DFT results

## gallium nitride, Be$_\text{Ga}$-O$_\text{N}$ complex, lowest-energy configuration for each charge state
DD-r²SCAN results
remark: not checked against measurements
lowest principal value of the force dipole tensor at defect charge q = 0 (positive when it dilates the crystal): -9.7 eV
median of the three elastic dipole tensor eigenvalues for the defect with charge 0 (positive when the crystal tends to expand): -9.7 eV
maximum eigenvalue of the elastic dipole tensor P$_{ij}$ for q = 0 (positive = expansive): -3.4 eV

## theta-alumina (space group C2/m), Cl$_\text{i}$, lowest-energy structure on the migration pathway
HSE06 hybrid DFT results
remark: a rival form or path lies close; not checked against measurements
lowest diagonal component of the elastic dipole tensor in its principal axes, for charge state +1 and a Fermi level at the valence band edge (positive if it swells the crystal): 12.6 eV
second-largest principal value of the elastic dipole tensor P$_{ij}$ at q = +1 with the Fermi level at the valence band edge (positive sign for expansion): 17.9 eV
maximum eigenvalue of the elastic dipole tensor P$_{ij}$ for q = +1 and E$_F$ = E$_{VBM}$ (positive = expansive): 39.7 eV

## monoclinic hafnium oxide, N$_\text{O}$-Sc$_\text{Hf}$ complex, lowest-energy configuration for each charge state
DD-r²SCAN results
remark: the supercell may bias an open shell's anisotropy; not checked against measurements
lowest diagonal component of the elastic dipole tensor in its principal axes, for charge state +1 and a Fermi level at the valence band edge (positive if it swells the crystal): -0.5 eV
second-largest principal value of the elastic dipole tensor P$_{ij}$ at q = +1 with the Fermi level at the valence band edge (positive sign for expansion): 1.1 eV
maximum eigenvalue of the elastic dipole tensor P$_{ij}$ for q = +1 and E$_F$ = E$_{VBM}$ (positive = expansive): 7.6 eV

## 3C-silicon carbide, B$_\text{Si}$-C$_\text{Si}$ complex, lowest-energy configuration for each charge state
DD-r²SCAN results
remark: the pair may not be bound; not checked against measurements
lowest diagonal component of the elastic dipole tensor in its principal axes, for charge state -1 and a Fermi level at the valence band edge (positive if it swells the crystal): -23.0 eV
second-largest principal value of the elastic dipole tensor P$_{ij}$ at q = -1 with the Fermi level at the valence band edge (positive sign for expansion): -22.8 eV
maximum eigenvalue of the elastic dipole tensor P$_{ij}$ for q = -1 and E$_F$ = E$_{VBM}$ (positive = expansive): -22.5 eV